Sr₂MgIn₃ (Fmmm)
functional: r²SCAN+rVV10
elongation of the equilibrium crystal habit: 1
flatness of the Wulff construction: 1.26
average surface energy of the equilibrium crystal shape: 0.76 J m-2
energy of formation of a 5 nm nanocrystal: -0.309 eV per atom
sphericity Ψ of the equilibrium particle shape: 0.95

Zr₅TlC₄Sb (P-6m2)
functional: r²SCAN
elongation of the equilibrium crystal habit: 1
dominant facet family's share of the equilibrium crystal shape (ECS) area: 86 %
average surface energy of the equilibrium crystal shape: 0.51 J m-2

Na8As2S (C2/m)
functional: r²SCAN+rVV10
elongation of the equilibrium crystal habit: 1.01
flatness of the Wulff construction: 1.21
dominant facet family's share of the equilibrium crystal shape (ECS) area: 43 %
average surface energy of the equilibrium crystal shape: 0.39 J m-2
energy of formation of a 5 nm nanocrystal: -0.630 eV per atom
sphericity Ψ of the equilibrium particle shape: 0.87

CsBa₃I₆ (P2₁/m)
functional: r²SCAN+rVV10
elongation of the equilibrium crystal habit: 1.16
flatness of the Wulff construction: 1.11
dominant facet family's share of the equilibrium crystal shape (ECS) area: 16 %
average surface energy of the equilibrium crystal shape: 0.25 J m-2
energy of formation of a 5 nm nanocrystal: -1.802 eV per atom
sphericity Ψ of the equilibrium particle shape: 0.93